DFT results

Crystal; Space group; System; Method; Remark; Result
GeGa2O4; Ama2; +1% (010) biaxial strain; r²SCAN; -; "total energy per atom referenced to zero strain 1.350 meV/atom; average in-plane normal stress (+ tensile, − compressive) 1.467 GPa"
In4Al3P6Sb; Cm; +1.5% shear, axes [001] and [010]; HSE06; -; minimum optical phonon frequency ω_min at the Γ point (imaginary modes negative) 56.75 1/cm
PtAg3; Pm-3m; -1% axial strain in the [001] direction; MACE-MPA-0 (machine-learned potential); -; "total energy per atom referenced to zero strain 0.338 meV/atom; uniaxial stress σ (positive in tension) -0.611 GPa"
Sr2RhAl; R3m; -; PET-OMat-S (machine-learned potential); -; "G_Hill 11.35 GPa; Young's modulus E in the Hill approximation 30.27 GPa; second-order elastic constant C11 63.88 GPa; second-order elastic constant C12 35.50 GPa; second-order elastic constant C13 10.80 GPa; second-order elastic constant C33 44.06 GPa"
RbIBr2; R-3m; -; LDA; -; E_form -1.23 eV atom⁻¹
anti-CdI2-type Ti2O; -; -1% axial strain in the [1-100] direction; GFN1-xTB (tight binding); -; theoretical VBM–CBM gap 0.00 eV
ZrRuPtZn; Pmmm; -; HISS; -; theoretical VBM–CBM gap 0.00 eV
Ce2N2Se; P-3m1; -2% (0001) biaxial strain; r2SCAN+rVV10+SOC; -; volume per atom 18.0 A^3/atom
CoGe2; Pnnm; using the IrGe2 cell parameters; PBEsol; -; magnetization M 0.17 μ_B/atom
Mo3SnS7Te; P3m1; -; r2SCAN+D3(BJ); -; "lattice parameter a 3.317 Å; c-axis length 24.97 Å; density 5.295 g cm⁻³; mean nearest-neighbour (NN) spacing 2.477 Å; shortest center-to-vertex distance in the Te coordination polyhedron 2.704 Å; maximum distance from Te to its first-shell neighbors 2.704 Å"
Yb2ScInO; P4/mmm; -; HSE06; -; minimum optical phonon frequency ω_min at the Γ point (imaginary modes negative) 80.98 1/cm
Nb2WMo3; Cmm2; -; PBEsol+DMFT; -; "largest lasting magnetic moment of any d shell in the paramagnetic regime 0.088 Bohr magnetons; maximum instantaneous local moment of a d shell 1.756 Bohr magnetons; quasi-particle mass in units of the bare band mass 1.084"
HfRh2Zn; Immm; -; PBEsol; -; volume per atom 14.9 A^3/atom
Ag2InGaO4; P-3m1; -; WC; doubtful: it includes the strain energy of another functional's geometry; E_form -1.14 eV atom⁻¹
Ca4PAsI2; P2/m; -; PET-MAD-S 1.6+D3(BJ) (machine-learned potential); -; bulk elastic modulus 35 GPa
ordered In0.8Al0.2P0.2As0.8; R3m; -3% axial strain in the [11-20] direction; PBEsol0; -; volume per atom 25.6 A^3/atom
NbVRe2; Fm-3m; -; r²SCAN; -; volume per atom 15.0 A^3/atom
La2LuScO6; P-6m2; -; PBEsol; -; electron effective mass m* 0.51 m_e
Nb2PdSi2; Immm; -0.75% axial strain in the [100] direction; PBEsol; -; volume per atom 15.0 A^3/atom
SrPdO3; Cmcm; -; r²SCAN; doubtful; static dielectric constant κ 15.0
BaPtGaSn2; Fmm2; -; PBEsol; -; volume per atom 24.6 A^3/atom
GeSi11; Pmm2; -; HSE06; -; theoretical minimum vertical band gap 1.289 eV
TiF; R-3m; biaxially strained by +2% in the (0001) plane, cell otherwise fixed; LDA; doubtful: the average over energy may be far from the value at the Fermi level itself, and can even change the other way; "near-Fermi-level density of states (DOS, window half-width ≈ 0.2 eV) 0.407 states/eV per atom; ⟨v_F⟩ 1.219 10⁵ m/s"
YTeF; P4/nmm; -; SevenNet-l3i5 (machine-learned potential); doubtful: it relaxed to a cell whose proportions differ from the given one's by over 8%; E_form -2.09 eV atom⁻¹